K3CrF6 (Fm-3m): calculated and measured properties

Lattice constant a. In the lab it is 8.54 Å (cubic, X-ray powder diffraction). Calculations give 8.906 Å with PBE+U and 8.699 Å with DFT-PBEsol.